First-principles data

α-germanium, phosphorus–vacancy pair (PGe–VGe), at the measured lattice, charge 0, spin 1/2, about Cs symmetry, nucleus: Ge with 4 Ge at 2.44 to 2.48 Å, 2.48 Å from the atom with the most spin, mean of 2 alike / HSE (remark: probably depends on the cell's size; sensitive to the k-mesh; rough, as it's sensitive to the k-mesh; the isotropic part lacks core polarization) / ⁷³Ge hyperfine principal value A1 (ordered by increasing magnitude): -3.26 MHz / ⁷³Ge A-tensor principal component (second largest in magnitude): -4.10 MHz / principal component of A(⁷³Ge) with the largest absolute value: -11.0 MHz
zinc-blende SiGe (F-43m), interstitial Mn, an ordered alloy, charge +1, spin 2, about C3v symmetry, nucleus: Ge with 4 Si at 2.39 to 2.47 Å and 1 Mn at 2.83 Å, 2.83 Å from the atom with the most spin, mean of 3 alike / HSE (remark: the isotropic part lacks core polarization) / ⁷³Ge hyperfine principal value A1 (ordered by increasing magnitude): -1.33 MHz / ⁷³Ge A-tensor principal component (second largest in magnitude): -1.97 MHz / principal component of A(⁷³Ge) with the largest absolute value: -2.15 MHz
hexagonal germanium dioxide, pair made of a fluorine dopant on an oxygen site and an yttrium dopant on a germanium site (FO–YGe), charge +1, spin 1/2, about C1 symmetry, nucleus: Ge with 4 O at 1.73 to 1.74 Å, 3.6 Å from the atom with the most spin / HSE (remark: the isotropic part lacks core polarization) / ⁷³Ge hyperfine principal value A1 (ordered by increasing magnitude): 0.57 MHz / ⁷³Ge A-tensor principal component (second largest in magnitude): 0.73 MHz / principal component of A(⁷³Ge) with the largest absolute value: 0.75 MHz